First-principles data

Task: estimate the r2SCAN result for Tb₃ReB₇ (space group Cmcm, #63).
Answer: theoretical density 9.30 g/cc, decomposition energy ΔE_d (compound minus competing phases) -25 meV per atom and N(E_F) 0.32 per eV per atom